Calculated properties

When the (110) surface of tetragonal Ag7Cu3 intermetallic (space group No. 99) (film thickness 6.0 Å) is calculated with HSE06, the calculated electronic band gap is 0.00 eV.
We ran HSE06 on a (010) film of Mn3Fe2Co (about 8 Å thick (on the ordered crystal's own axes), with Pt for the outermost Mn) and found that its calculated electronic band gap is 0.00 eV.
When Mg2Hg4SeS5 (space group P1) is calculated with optB88-vdW, the calculated electronic band gap is 0.34 eV.
When orthorhombic IrGa2O6 (iridium gallium oxide) (space group No. 58) is calculated with r2SCAN+D3(BJ), the calculated electronic band gap is 0.00 eV.
We ran HSE06 on BaCaS2 (space group P63/mmc) and found that its calculated electronic band gap is 3.00 eV.
We ran rev-vdW-DF2 on a 2D sheet of rhombohedral Pt3PdS8 (platinum palladium sulfide) (space group No. 166) (2-layer stack) and found that its calculated electronic band gap is 0.65 eV.
We ran HSE06 on the (001) surface of monoclinic ZnMgSi2O6 (space group No. 15) (film thickness 9.9 Å) and found that its calculated electronic band gap is 4.24 eV.
When the (10-11) surface of hexagonal LaYO3 (lanthanum yttrium oxide) (space group No. 191) (film thickness 16.2 Å) is calculated with HSE12, the calculated electronic band gap is 3.85 eV.
When the (110) surface of Cs2NaTiF6 (space group Fm-3m) (12.3 Å film) is calculated with PBEsol, the calculated electronic band gap is 0.00 eV.
When tetragonal Mo4Cr5 intermetallic (space group No. 139) is calculated with PBEsol, the calculated electronic band gap is 0.00 eV.
We ran AM05 on a (001) thin film of CoNi2 intermetallic (≈10-Å-thick layer) and found that its calculated electronic band gap is 0.00 eV.
We ran HSE06 on the (001) surface of orthorhombic EuI2 (europium iodide) (space group No. 62) (film thickness 8.2 Å) and found that its calculated electronic band gap is 2.54 eV.
We ran HSE06 on a (110) thin film of BeGeN2 (thickness ≈ 7 Å, indices referred to the ordered cell, Mg substituted for the outermost Be) and found that its calculated electronic band gap is 2.56 eV.
We ran HSE12 on the (110) surface of tetragonal Ti4VPd3 intermetallic (space group No. 123) (film thickness 8.1 Å) and found that its calculated electronic band gap is 0.00 eV.
We ran HSE06 on the (010) surface of TiV4Cr (space group C2/m) (8.3 Å film) and found that its calculated electronic band gap is 0.00 eV.
When the (100) surface of tetragonal CoNi2Zn intermetallic (space group No. 139) (film thickness 5.3 Å) is calculated with PBEsol+DMFT, the calculated electronic band gap is 0.00 eV.
When Cd2HgTe3 (space group Pmn21) is calculated with HSE06, the calculated electronic band gap is 0.85 eV.
We ran LDA on a (100) thin film of BaPdSn3 intermetallic (thickness of about 10 Å, with substitution of the outermost Pd by Ni) and found that its calculated electronic band gap is 0.00 eV.
When orthorhombic Sc4MnCu3 intermetallic (space group No. 47) is calculated with N12, the calculated electronic band gap is 0.00 eV.
When rutile HfO2 is calculated with HSE06, the calculated electronic band gap is 5.65 eV. In experiments on HfO2 (amorphous), the band gap is 5.7 eV (electron energy loss spectroscopy).
When the (10-11) surface of rhombohedral RuPt2Al4 intermetallic (space group No. 166) (film thickness 10.8 Å) is calculated with HSE12s+SOC, the calculated electronic band gap is 0.00 eV.
We ran HISS on tetragonal ordered GaP0.5Sb0.5 (space group No. 122) and found that its calculated electronic band gap is 1.86 eV.
We ran v2-sregTM on rhombohedral Pt3Cu4 intermetallic (space group No. 146) and found that its calculated electronic band gap is 0.00 eV.
When the (100) surface of tetragonal Ga4NPAs2 (space group No. 121) (film thickness 13.3 Å) is calculated with r2SCAN+D3(BJ), the calculated electronic band gap is 0.31 eV.
We ran EV93 on hexagonal V4AuAlC2 (vanadium gold aluminum carbide) (space group No. 187) and found that its calculated electronic band gap is 0.00 eV.
We ran HISS on the (11-20) surface of KIrF6 (space group R-3m) (11.4 Å film) and found that its calculated electronic band gap is 2.56 eV.
We ran PBEsol on the (11-20) surface of trigonal Nb2Ru intermetallic (space group No. 164) (film thickness 4.5 Å) and found that its calculated electronic band gap is 0.00 eV.
We ran r2SCAN+SOC on the (100) surface of LaPt2Ge (space group Pnma) (11.4 Å film) and found that its calculated electronic band gap is 0.00 eV.
We ran r2SCAN+SOC on the (110) surface of monoclinic Zr6N5 (zirconium nitride) (space group No. 12) (film thickness 4.6 Å) and found that its calculated electronic band gap is 0.00 eV.
When the (100) surface of monoclinic Cu7Al3 intermetallic (space group No. 12) (film thickness 6.4 Å) is calculated with PBEsol, the calculated electronic band gap is 0.00 eV.
When the (100) surface of tetragonal ScRu2Ga2 intermetallic (space group No. 127) (film thickness 3.5 Å) is calculated with PBEsol, the calculated electronic band gap is 0.00 eV.
When the (0001) surface of rhombohedral Mg2In3 intermetallic (space group No. 166) (film thickness 12.2 Å) is calculated with HSE06, the calculated electronic band gap is 0.00 eV.